{"formula": "trigonal CoAuPd₄Sn₆", "sg": "#164", "xc": "PBEsol", "atomic volume [Å³ per atom]": 19.6}
{"formula": "hexagonal Pd₂AgCu₂In", "sg": "#187", "xc": "PBEsol", "atomic volume [Å³ per atom]": 14.9}
{"formula": "rhombohedral In₃GaTe₂Se₂", "sg": "#160", "xc": "PET-OMat-S+D3(BJ) (machine-learned potential)", "atomic volume [Å³ per atom]": 30.8}
{"formula": "tetragonal Hf₃Fe₂Ni", "sg": "#139", "case": "I4/mmm configuration, 56% heteroatomic pairs", "xc": "r2SCAN", "atomic volume [Å³ per atom]": 15.4}
{"formula": "K2ScTlCl6", "sg": "R3", "case": "R3 order with 80% unlike pairs", "xc": "HSE06", "atomic volume [Å³ per atom]": 32.1}
{"formula": "rhombohedral Ca₄CdPb₂", "sg": "#166", "xc": "N12", "atomic volume [Å³ per atom]": 31.7}
{"formula": "orthorhombic Sr₂HgAsSb", "sg": "#36", "case": "biaxial ε_∥ = +1%, (001) plane", "xc": "r2SCAN", "atomic volume [Å³ per atom]": 31.8}
{"formula": "hexagonal FeCo₄Pt", "sg": "#191", "xc": "EAM (force field)", "atomic volume [Å³ per atom]": 11.6}
{"formula": "tetragonal Al₂Te₃", "sg": "#109", "case": "uniaxial strain ε = +3.6% along [110]", "xc": "CHGNet 0.3.0+D3(BJ) (machine-learned potential)", "atomic volume [Å³ per atom]": 31.9}
{"formula": "cubic Hf₃Pt", "sg": "#223", "xc": "HSE06", "atomic volume [Å³ per atom]": 19.3}
{"formula": "La4SeS4", "sg": "C2/m", "xc": "r2SCAN", "atomic volume [Å³ per atom]": 29.6}
{"formula": "rhombohedral Ga₅N₃P₂", "sg": "#160", "case": "biaxial ε_∥ = +3%, (0001) plane", "xc": "r2SCAN", "atomic volume [Å³ per atom]": 15.4}